Computed values

| crystal | symmetry | system | theory | remark | mh* (harmonic average over directions) [m_e] |
|---|---|---|---|---|---|
| trigonal ordered SnS1.5Se0.5 | P3m1 | +2% biaxial strain in the (0001) plane | r2SCAN+D3(BJ) | doubtful | 0.987 |